First-principles data

ligand exchange Hf(N(CH$_{3}$)$_{2}$)4 + BCl$_{3}$ → Hf(N(CH$_{3}$)$_{2}$)3Cl + BCl$_{2}$N(CH$_{3}$)$_{2}$ in the gas phase by ωB97X-D3(BJ) -> length of the reacting Hf–N bond in the first reactant 2.05 angstrom, MBO of the reacting Hf–N bond in reactant 1 1.04, Hf Hirshfeld charge (first reactant) 0.70 e, B–Cl interatomic distance for the bond undergoing reaction in the second reactant 1.74 angstrom, MBO of the reacting B–Cl bond in reactant 2 1.33, net atomic charge of B in the second reactant from Hirshfeld analysis 0.16 e